When dimanganese boride (Mn2B) [Fddd] (strained +2.4% in shear between [001] and [100]) is calculated with r²SCAN, the mean distance to the nearest neighbour is 2.098 Å, the shortest distance from Mn to its first shell of neighbours is 2.113 Å and the longest distance from Mn to its first shell of neighbours is 2.687 Å.
We ran r²SCAN on NiSrP6 [C2/m] (using the SrPdP6 cell parameters) and found that its mean distance to the nearest neighbour is 2.339 Å and its mean distance from the Ni site to its 4 nearest neighbours is 2.282 Å.
We ran r²SCAN on MoWY2Si2C [Cm] (+2% strain along [001], no Poisson relaxation) and found that its mean distance to the nearest neighbour is 2.314 Å, its shortest distance from C to its first shell of neighbours is 1.999 Å and its longest distance from C to its first shell of neighbours is 2.019 Å.
When IrTi2 [Fd-3m] (+2.4% (111) biaxial strain, out-of-plane dimension fixed) is calculated with r²SCAN, the mean distance to the nearest neighbour is 2.606 Å, the shortest distance from Ir to its first shell of neighbours is 2.584 Å and the longest distance from Ir to its first shell of neighbours is 2.664 Å.